Computed values

Compound  Space group  Method  Bulk modulus B_0 [GPa]
HfMoP  P6̄2m  r²SCAN  216